Within r²SCAN+rVV10, Mo4TeS7 [R3m] is found to have a formation energy of -0.95 eV per atom.

Within PBEsol, tetragonal Nb₃Ni₈Rh₄W [I4/mmm] is found to have a formation energy of -0.30 eV per atom.